Calculated properties

a-InGaZnO4 (cooled at 3 K/ps) with interstitial H, mean over samples; DD-PBE0 (remark: a learned potential made the glass; not checked against measurements; some of its traps are shallow in r2SCAN, and may ionise in a larger cell); trap depth below E_C of the (+1/-1) level, with the energetically preferred site taken for each charge -0.27 eV
reaction TiBr4* + H* → TiBr3* + HBr* on Al-terminated γ-TiAl(110); RPBE//rev-vdW-DF2 (remark: this method puts whole depositions too far uphill; may include the slab's own magnetism); ΔE_rxn (species adsorbed separately) 1.63 eV
wurtzite BeO [P63mc], Cu on Be's site; DD-RSH-CAM (remark: this method missed its lab check); lowest thermodynamically stable charge state -3 e
(001)-oriented ferroelectric BaTiO3 film (P4mm) sandwiched between short-circuited rhodium-terminated RhAl(001) electrodes, 16 cation planes thick, ending in TiO2 below and BaO above, CsCl-type RhAl strained to fit the film, abrupt single-domain model, polarized toward the top interface, reached by spontaneous reversal from the opposite polarity; RPBE on r2SCAN+rVV10 geometries (remark: not checked against measurements; the electrode is strained by up to 5.7%; a band edge may be pinned at the Fermi level); E_⊥ in the film (normal to the film plane, negative if opposing P) 0.6 MV/cm